rev-vdW-DF2 gives a two-dimensional (2D) nanosheet of Ni2SSe [P4mm] (2 layers thick) (remark: doubtful) a cleavage energy E_cl of 0.53 J m⁻².

PET-OMat-S (machine-learned potential) predicts that the Fe_Al defect (site 2 of 2) in Li9Al4 [P-1] (1 out of 8) has a substitution energy of 1.82 eV.

PBEsol predicts that the Sb_S defect in a sheet of Nb2CS2 (x_Sb = 12.5%) has a DOS within ~0.4 eV of E_F of 0.296 states/eV per atom.

PBE predicts that the α-aluminum hydride(11-20) surface (9.0 Å thick film) has an IP of 6.60 eV.